Calculated properties

DFT (r2SCAN) run on CdCe2O2Se2 (P4_2/nmc) finished: magnetization = 0.15 T
DFT (r2SCAN) run on Cr2EuKO8 (C2/m) finished: magnetization = 0.33 T
r²SCAN+U+rVV10 run on Cl6MnPbTl (P1) finished: magnetization = 0.20 T
r²SCAN+U run on CoRhTaO6 (P42nm) finished: magnetization = 0.13 T, P(EF) = -100 %
r²SCAN+rVV10 run on Ba4Mn2S4I5 (C2) finished: magnetization = 0.024 T
DFT (r2SCAN) run on NiPt3 (P-6m2) finished: magnetization = 0.36 T, P(EF) = -6 %
DFT (r2SCAN) run on Cu2GaRuO4 (P-3m1) finished: magnetization = 0.13 T
r²SCAN+rVV10 run on FrS2U (P6_3/mmc) finished: magnetization = 0.28 T, P(EF) = 100 %